Computed values

At the r2SCAN+rVV10 shifted to the HSE06 gap level, the sodium silver zinc bromide NaAgZn2Br6 (space group #15) shows a photon energy at which the direct absorption coefficient reaches 1 μm⁻¹ of 4.16 eV, a calculated onset energy in excess of the band gap E_g of 0.67 eV, a photon energy at which the direct absorption coefficient reaches 10 μm⁻¹ of 4.86 eV, an α_dir(589 nm) of 0.00 per μm and a limiting efficiency of a 0.5-micrometre-thick solar cell based on the direct absorption spectrum of 0.1 %.

At the r²SCAN level, FeIr3Al2 intermetallic (space group #123) shows an average partial charge on iron by Bader partitioning of 0.85 e, an average partial charge on iridium by Bader partitioning of -1.80 e and an average partial charge on aluminum by Bader partitioning of 2.28 e.

According to r2SCAN+rVV10, Cs3Ge2Br4Cl3 (space group #44) has an energy above the convex hull of 14 meV atom⁻¹, an E_coh of 3.20 eV per atom and a density of 3.94 g/cm3.

According to r2SCAN+rVV10, the sodium plutonium chloride Na2PuCl5 (space group #63) has a saturation magnetization of 0.24 T.

At the r²SCAN level, GdCuAl2 intermetallic (space group #65) shows a ρ × λ (worst axis) of 25.6 ×10⁻¹⁶ Ω m².

At the r²SCAN level, HfGa2Al3 intermetallic (space group #115) shows an average Bader volume per Hf atom of 16.0 Å3, an average Bader volume per Ga atom of 23.7 Å3 and an average Bader volume per Al atom of 14.5 Å3.

According to r²SCAN, the iron nickel arsenide FeNiAs (space group #129) has a plasma frequency of 5.61 eV, an rms band velocity at the Fermi level of 4.78 ×10⁵ m/s, a ρ_0 × λ of 8.31 ×10⁻¹⁶ Ω m², a lowest Drude plasma frequency of 4.46 eV, a largest principal value of ω_p of 6.10 eV and a best-axis ρλ of 7.20 ×10⁻¹⁶ Ω m².

According to r²SCAN, Au7In2SnBi2 intermetallic (space group #12) has a width of the hyperbolic frequency range of 0.00 eV and a mean imaginary part of the interband dielectric function from 800 to 2500 nm of 52.

According to r²SCAN, VRhIr intermetallic (space group #63) has a reflectance at a wavelength of 450 nm of 67 %, a reflectance at a wavelength of 550 nm of 66 %, a reflectance at a wavelength of 633 nm of 64 % and a reflectance at a wavelength of 650 nm of 64 %.

According to r²SCAN, Zr3Ni (space group P4/mmm) has a plasma frequency of 3.96 eV, an rms band velocity at the Fermi level of 3.81 ×10⁵ m/s, a ρ_0 × λ of 12.9 ×10⁻¹⁶ Ω m², a lowest Drude plasma frequency of 3.82 eV, a largest principal value of ω_p of 4.04 eV and a best-axis ρλ of 12.7 ×10⁻¹⁶ Ω m².

According to r2SCAN+rVV10, the lead lanthanum bromide PbLa2Br8 (space group #12) has a hole mass 16° off [101] of 0.67 m_0 and an effective mass of holes in the b direction of 1.4 m_0.

According to r²SCAN, Eu4B4O11F2 (space group C2/c) has an oxygen 2p occupation number per atom of 4.8, an O 2p-band center vs. VBM (occupied states) of -2.91 eV, a fluorine 2p occupation number per atom of 5.6 and a F 2p-band center vs. VBM (occupied states) of -3.82 eV.